Task: estimate the r2SCAN result for Ga₃Al₂N₂Sb₃ in Cm, no. 8.
Answer: avg. NN distance at the Sb site (4 neighbors) 2.632 Å

Task: estimate the HSE06 result for Sb₃N₅ in C2/c, no. 15.
Answer: avg. NN distance at the Sb site (4 neighbors) 1.986 Å

Q: What does r2SCAN give for Ga₂Al₄Sb₃As₃ in Cm, no. 8?
A: The avg. NN distance at the Sb site (4 neighbors) is 2.629 Å.

Q: What does r2SCAN give for In₄GaSb₂As₃ in Cm, no. 8?
A: The avg. NN distance at the Sb site (4 neighbors) is 2.757 Å.

Task: estimate the PBEsol result for K₃CeSb₂S₈ in P2₁/c, no. 14.
Answer: avg. NN distance at the Sb site (4 neighbors) 2.359 Å

Q: What does PBEsol give for MgSbF₅ in P1̄, no. 2 (on the lattice of MgAuF5)?
A: The avg. NN distance at the Sb site (4 neighbors) is 2.119 Å.

Q: What does r2SCAN give for AuSnSb in C2?
A: The avg. NN distance at the Sb site (4 neighbors) is 2.777 Å.

Task: estimate the r2SCAN result for In3AlN2Sb2 in Cm.
Answer: avg. NN distance at the Sb site (4 neighbors) 2.909 Å

Q: What does PBEsol give for Mg₂Sb₂O₇ in C2/m, no. 12?
A: The avg. NN distance at the Sb site (4 neighbors) is 1.908 Å.

Q: What does r2SCAN give for Al5Sb3As2 in C2?
A: The avg. NN distance at the Sb site (4 neighbors) is 2.663 Å.

Q: What does r2SCAN give for In3Al2GaN5Sb in Cm?
A: The avg. NN distance at the Sb site (4 neighbors) is 2.995 Å.

Task: estimate the PBEsol result for InAl3N3Sb in Cm.
Answer: avg. NN distance at the Sb site (4 neighbors) 2.835 Å

Task: estimate the PBEsol result for GaSb₃P₃As in Pm, no. 6.
Answer: avg. NN distance at the Sb site (4 neighbors) 2.722 Å